Computed values

r²SCAN predicts that MgNiRuAl [F-43m, No. 216] has an average volume per atom of 13 A^3/atom.
r2SCAN+rVV10 gives CaBiO2(NO3) [Imm2, No. 44] an average volume per atom of 15 A^3/atom.
r²SCAN gives Zn2Ga3Al2 [Immm, No. 71] an average volume per atom of 17 A^3/atom.
r²SCAN gives MnCoCuGe2 [Pmma, No. 51] an average volume per atom of 14 A^3/atom.